DFT (r2SCAN) predicts that crystalline GaAs (F-43m) containing 6.25 Se_As impurities per hundred As sites (1.4×10²¹ cm⁻³) (neutral dopants in a periodic supercell, undoped r2SCAN lattice parameters, without SOC) (remark: not checked against measurements; the sampled k-points may miss some valleys) has a Fermi energy above the conduction band edge for jellium doping of the pure host to the same electron density of 0.868 eV.
CCSD(T)//ωB97X-D3(BJ) predicts that the gas-phase dissociation NClBr2 → NClBr + Br (remark: not checked against measurements) has a bond dissociation energy D_0 of 1.11 eV.
rev-vdW-DF2//r²SCAN+rVV10 gives the reaction O-H* + AlMe2(OiPr) → O-AlMe2* + iPrOH (AlMe2(OiPr) = isopropoxodimethylaluminium) at a full inhibitor layer of (dimethylamino)trimethylsilane (bound by SiMe3(NMe2) + H* → SiC3H9* + C2H7N; 2.7 per nm²) on a-Al2O3 slab with 7.2 surface OH per nm² (1.11 nm² periodic slab model) (remark: not checked against measurements; one patch of a glass that a learned potential made; the slab has a lower form) a ΔE, separated reactants → adsorbed products of -0.96 eV and an overall energy change of reaction from isolated reactants to isolated products of -0.18 eV.
r²SCAN + a Boltzmann size-effect model gives Ag2InMg (No. 225) (monocrystalline with (111) top facet, current flow along [10-1], zero surface specularity) (remark: not checked against measurements; its bulk resistivity comes from a calculation that missed its lab check; the lattice has imaginary phonons at 295 K in one or more functionals) a film resistivity ρ at t = 5 nm, T = 295 K of 19.1 μΩ cm, a film resistivity ρ at t = 10 nm, T = 295 K of 12.8 μΩ cm and a film resistivity ρ at t = 20 nm, T = 295 K of 9.32 μΩ cm.
LAK on r²SCAN geometries gives a Ga atom (bonded to 4 O; 3.82 Å from the defect) at an O vacancy holding one H (charge +1; as H on metal; the missing O was bonded to 1 In and 3 Zn; nearest metals Zn at 1.9 Å, Zn at 1.9 Å, Zn at 2.3 Å, In at 2.4 Å and Ga at 3.6 Å) in melt-quenched amorphous InGaZnO4 (quench rate 270 K/ps) (remark: such values missed their lab check; a learned potential made the glass) a ⁷¹Ga NMR quadrupolar coupling parameter C_Q of 13.5 MHz.
r²SCAN+rVV10 predicts that a freestanding polar orthorhombic (Pmn2_1) HfO2 (100) slab with 7 cation layers (3.4 x 5.1 x 3.8 Å reference cell for hkl, uncovered surfaces) (remark: not checked against measurements; it may have no barrier to the lower form; only metastable) has a mid-film polar off-centering as a proportion of bulk, measured along the bulk off-centering direction of 103 %, a magnitude of the in-plane relative cation–anion displacement in the middle of the slab of 0.324 Å and an out-of-plane polar displacement of cations relative to anions at the film centre (magnitude) of 0.000 Å.
transition-state theory on r²SCAN+rVV10 gives the reaction MoO2Cl2 → MoO2Cl2* (between the inhibitors) at a full inhibitor layer of butanoic acid (bound by nPrCOOH → C4H7O* + O* + ½ H2; 3.9 per nm²) on clean (110) surface of molybdenum (supercell area 1.54 nm², p_gas = 10 Pa) (remark: not checked against measurements; a lower path may exist; from a constrained structure, not a true saddle; the inhibitors move aside, over an unknown barrier; the top may be a constrained point on the way into the layer; with estimated vibrations) a log10 of net reaction events per site per second at 250 °C, disregarding competing reactions of 1.5, a log10 of net reaction events per site per second at 400 °C, disregarding competing reactions of 1.1 and a log10 of net reaction events per site per second at 550 °C, disregarding competing reactions of 0.4.
DFT (r2SCAN) gives an O atom (bonded to 1 In, 1 Ga and 2 Zn; 3.01 Å from the defect) at interstitial H (charge -1; as H on metal; nearest metals Zn at 1.6 Å, In at 2.3 Å, In at 2.6 Å, Ga at 3.4 Å and In at 3.6 Å) in a-InGaZnO (In:Ga:Zn = 2:2:1) (remark: such values missed their lab check; a learned potential made the glass; usually not the lowest form at this charge) a C_Q(¹⁷O) of 2.30 MHz and an electric-field-gradient (EFG) asymmetry η of 0.69.
DFT (r2SCAN) predicts that an O atom (bonded to 1 In and 3 Zn; 2.98 Å from the defect) at an O vacancy holding one H (charge -1; as H on metal; the missing O was bonded to 1 In and 2 Zn; nearest metals Zn at 1.9 Å, Zn at 1.9 Å, In at 2.5 Å, Zn at 3.0 Å and Ga at 3.1 Å) in a-InGaZnO (In:Ga:Zn = 1:1:4) (remark: such values missed their lab check; a learned potential made the glass; metals trap two of the electrons, and in HSE06 such forms are almost never as stable as charge +1; includes a lasting rearrangement of the glass) has a C_Q(¹⁷O) of 3.81 MHz and an electric-field-gradient (EFG) asymmetry η of 0.33.
G0W0@r²SCAN + r²SCAN+rVV10 relaxation energies predicts that interstitial Ta (Ta_i) in AsIn4P3 (No. 215) (ordered alloy) (remark: a lower state may be missing; spin-orbit coupling matters here, and is left out; less sure for a partly filled d or f shell; not converged with the cell's size; not checked against measurements) has a (+/2+) level relative to the valence band maximum of 0.99 eV.
DD-r²SCAN predicts that the vacancy–B complex (Vac_O–B_Si) in alpha-quartz O2Si (N↑ − N↓ equivalent to 0 μB at q = +1 and 1 μB at q = 0, higher-lying local minimum at q = 0) (remark: such values missed their lab check) has a vertical photoionisation energy for electron release from charge state 0 of 6.92 eV and a classical (Franck-Condon) emission energy for radiative hole capture at charge 0 of 3.67 eV.
r²SCAN+rVV10 predicts that an isolated Mo adatom on Ta(110) under 1.5% biaxial compressive strain has a nearest-neighbor Ta distance at the lowest-energy site of 2.47 Å, a height h at the preferred adsorption site, above the top atom of the clean surface of 1.70 Å, a QTAIM (Bader) charge at the minimum-energy site of -0.51 e and an adatom spin moment magnitude (Hirshfeld) at the preferred adsorption site of 0.00 Bohr magnetons.
PBE0-D3(BJ)//ωB97X-D3(BJ) predicts that an intermediate of the gas-phase ligand exchange Ni(CH2CHCH2)2 + BH3 → NiH(CH2CHCH2) + BH2CH2CHCH2 (singlet, with both the old and the new bonds) (remark: not checked against measurements) has an enthalpy at 298 K with respect to the infinitely separated reactants of -119.2 kJ/mol.
DLPNO-CCSD(T)/CBS//B3LYP-D4 plus ωB97M-V/SMD solvation gives the wet-chemical oxidation of the Si-H bond in a SiH(SiH3)2-H cluster representing silicon by aqueous HO2⁻ (1 further explicit water, etchant at 1 mol/L, multistep oxidation) (remark: this method missed its lab check; the change with temperature is unreliable; with so few waters the separated reactants lie too high, so the etchant seems too reactive) a log10 of the per-bond transition state theory rate in s⁻¹ at 80 °C in 1 M etchant of 2.9.
ωB97M-V//ωB97X-D3(BJ) gives gaseous PbS (name: lead monosulfide) a S 3p character of the orbital vacated on vertical ionization of 79 %, a Pb 6p character of the orbital vacated on vertical ionization of 19 % and a root-mean-square orbital radius r_rms of the electron removed by vertical ionization of 1.5 Å.
rev-vdW-DF2 gives H2O adsorbed on Si-terminated C49-TiSi2(021) (axes a < c < b) a ΔE_ZPE upon adsorption of 0.08 eV, a sum of net atomic Bader charges over the adsorbate of -0.04 e, a work function change upon adsorption at one adsorbate per 1.36 nm² of -0.29 eV and a highest adsorbate normal-mode frequency (harmonic approximation) of 3610 cm^-1.